DFT results

crystal & case & method & remark & permanent energy change of the relaxed substrate and any sputtered or scattered species at rest, referenced to the unbombarded substrate and free projectile [eV] \\
\hline
bare Si(100) p(2x2) slab with tilted dimers & one impact of a neutral 35 eV Ar atom, incident along the normal, on a line that passes 1.79 Å from Si at the top and 0.84 Å from Si 1.4 Å below the top, slab at 0 K & r2SCAN+rVV10 on r2SCAN geometries & not checked against measurements; one trajectory, not a mean & 5.68 \\